Computed values

r2SCAN+rVV10 on rescaled r2SCAN geometries gives H trapped at a vacancy of W in Si<sub>2</sub>W (I4/mmm) (remark: not checked against measurements) a common logarithm of the vacancy content per matrix atom that puts half of the H in H–vacancy complexes at 100 °C of -11.1, a common logarithm of the vacancy content per matrix atom that puts half of the H in H–vacancy complexes at 400 °C of -6.4 and a common logarithm of the vacancy content per matrix atom that puts half of the H in H–vacancy complexes at 800 °C of -4.3.